DFT results

Within hybrid DFT (HSE06), V4C2SnGe in P-6m2, no. 187 (m/n superlattice, m = 1, n = 1) (remark: doubtful: it includes the strain energy of another functional's geometry) is found to have a ΔH_f of -0.50 eV per atom.
MgZnPb2Bi4 in P4/mmm, no. 123 (m/n superlattice, m = 2, n = 2) was studied in MS-B86bl (remark: doubtful: it includes the strain energy of another functional's geometry), where its ΔH_f equals 0.06 eV per atom.
Within DFT (PBEsol), Y5C in R-3m, no. 166 is found to have a ΔH_f of -0.14 eV per atom.
Within MACE-MPA-0 (machine-learned potential), NdPt2Si2 in I4/mmm, no. 139 is found to have a ΔH_f of -1.04 eV per atom.
NbMoN in P4/nmm was studied in PET-OMat-S (machine-learned potential), where its ΔH_f equals -0.71 eV per atom.
Within DFT (PBEsol), Ti3Nb3Si2 in P21/m, no. 11 (m/n superlattice, m = 2, n = 2) is found to have a ΔH_f of -0.38 eV per atom.
CrWB8 in Pmn21 (2 + 2 superlattice) was studied in PET-OMat-S (machine-learned potential), where its ΔH_f equals -0.17 eV per atom.
BaSrNi2S6 in P-6m2, no. 187 (m/n superlattice, m = 1, n = 1) was studied in DFT (r2SCAN), where its ΔH_f equals -1.08 eV per atom.
Within PET-OMat-S (machine-learned potential), Mn2Co2Pt2AlGa in P-4m2 (1 + 1 superlattice) is found to have a ΔH_f of -0.47 eV per atom.
CdZn2SeTe2 in C222, no. 21 was studied in optB88-vdW (remark: doubtful: it includes the strain energy of another functional's geometry), where its ΔH_f equals -0.37 eV per atom.
Within DFT (LDA), Au4CuIn in Cmmm, no. 65 (remark: doubtful: it includes the strain energy of another functional's geometry) is found to have a ΔH_f of -0.04 eV per atom.
Within hybrid DFT (HSE06), ZrNiAuSi2 in I-4m2, no. 119 is found to have a ΔH_f of -0.58 eV per atom.
InBiV2O8 in P2/c (2 + 2 superlattice) was studied in MS0 (remark: doubtful: it includes the strain energy of another functional's geometry), where its ΔH_f equals -2.07 eV per atom.
Within BLYP, MgY3C in Pm-3m, no. 221 (remark: doubtful: it includes the strain energy of another functional's geometry) is found to have a ΔH_f of -0.32 eV per atom.
NaCuMnTeSe in P3m1, no. 156 (m/n superlattice, m = 3, n = 3) was studied in vdW-DF-C09 (remark: doubtful: it includes the strain energy of another functional's geometry), where its ΔH_f equals -0.29 eV per atom.
Within MACE-MPA-0 (machine-learned potential), PdPt2NiSiGe in P3m1 (2 + 2 superlattice) is found to have a ΔH_f of -0.46 eV per atom.
MnIr3 in P63/mmc, no. 194 was studied in DFT (PBEsol) (remark: not the ground state), where its ΔH_f equals -0.15 eV per atom.
Ti2ON in P4/mmm, no. 123 was studied in DFT (r2SCAN), where its ΔH_f equals -2.27 eV per atom.
IrSeF in P3m1, no. 156 was studied in DFT (LDA) (remark: doubtful: it includes the strain energy of another functional's geometry), where its ΔH_f equals -0.74 eV per atom.
ScInSe2 in R3m was studied in DFT (PBEsol), where its ΔH_f equals -1.17 eV per atom.
Within DFT (r2SCAN), Pt2NiGa in I4/mmm (remark: doubtful: it includes the strain energy of another functional's geometry) is found to have a ΔH_f of -0.45 eV per atom.
CrB-type YGe was studied in DFT (LDA) (remark: doubtful: it includes the strain energy of another functional's geometry), where its ΔH_f equals -0.96 eV per atom.
chalcopyrite MgGeSb2 was studied in DFT (PBEsol), where its ΔH_f equals -0.03 eV per atom.
Within DFT (PBEsol), BaPdRuGe2 in I-4m2 is found to have a ΔH_f of -0.59 eV per atom.